Computed values

amorphous InGaZnO4 (cooled at 3 K/ps), Ga atom (with a share of the trapped electrons; neighbours O at 1.90, 1.94 and 1.97 Å; nearest metal In at 2.71 Å; 1.58 Å from the defect) at an O vacancy holding one H (charge -1; as H on metal; the missing O was bonded to 1 In and 2 Ga; nearest metals Ga at 1.6 Å, In at 1.6 Å, Ga at 2.2 Å, In at 3.1 Å and Ga at 3.6 Å)
functional: HSE06 on r²SCAN geometries
remark: such values missed their lab check; a learned potential made the glass; metals trap two of the electrons, and in HSE06 such forms are almost never as stable as charge +1
quadrupole coupling C_Q of ⁷¹Ga: -23.0 MHz
field-gradient asymmetry η: 0.07